At the r2SCAN+rVV10 level, MeCHO adsorbed on dried amorphous SiO2, with strained, exposed Si and 1.4 free OH per nm² (coverage 0.69 × 10¹⁴ cm⁻², molecular state) (remark: this method missed its lab check; one small patch, and a learned potential made the glass; the surface is metastable, as it has a lower form; at best metastable, as a reacted form is lower in r2SCAN+rVV10) shows an adsorption energy (negative if bound) of -1.25 eV. According to r2SCAN+rVV10, SiH3(NiPr2) adsorbed on Si(111), with one H on each top Si atom (coverage 0.87 per nm², intact) (remark: not checked against measurements) has an adsorption energy (negative if bound) of -0.40 eV.